DFT results

1. am-HfO2 with a surface F concentration of 6.7 at./nm², F atom (bonded to W; one of 3 alike) of intact adsorbed WF6, areal coverage of 0.84 per square nanometer: HSE06 ΔSCF on r2SCAN+rVV10 geometries (remark: its lab check passed, but had no case like this; one small patch, and a learned potential made the glass; the surface is metastable, as it has a lower form; a bond of the surface opens) core-level F 1s binding energy (from the vacuum level of the adsorbate-free surface, calibrated to one measured line) 690.83 eV